formula & symmetry & case & method & result \\
\hline
K$_{2}$CaBr$_{4}$ & C2/m & - & SevenNet-l3i5+D3(BJ) (machine-learned potential) & volume per atom 32.5 Å^3/atom \\
Mg$_{2}$STe & P3m1 & +1.5% (0001) biaxial strain & PET-OMAD-S (machine-learned potential) & strain-induced change in total energy 2.436 meV/atom; average of the two in-plane principal stresses (tension taken as positive) 0.937 GPa \\
FrPdH$_{2}$ & Cmcm & - & DFT-HSE06 & volume per atom 23.8 Å^3/atom \\
HfZrRu$_{2}$Bi$_{2}$ & P-4m2 & - & DFT-r2SCAN & volume per atom 22.0 Å^3/atom \\